According to r²SCAN, lead thorium sulfide (Pb2ThS4) (space group No. 122) has an electronic permittivity of 10.54.